{"compound": "clean (0001) surface of cobalt", "system": "surface Co atom (bonded to 9 Co, and to Co of the adsorbate; level with the adsorbate-free surface's top heavy atom; one of 3 alike) beside the adsorbed product of the step Co(C5H5)(CO)* → Co(C5H5)* + CO* (earlier: CoCp(CO)2 dissociates at its bond to CO), 1.19 nm⁻² coverage", "method": "RPBE ΔSCF on r2SCAN+rVV10 geometries", "remark": "its lab check passed, but had no case like this; the product may have lower forms; about the mean of a spin-split line", "cobalt 2p3/2 core-electron binding energy shift (ΔCEBE) from the same level in the substrate [eV]": 0.01}